| Formula | Symmetry | Theory | Volume [A^3/atom] |
|---|---|---|---|
| rhombohedral Fe$_{2}$S$_{3}$ | R-3c | DFT (PBEsol) | 13.1 |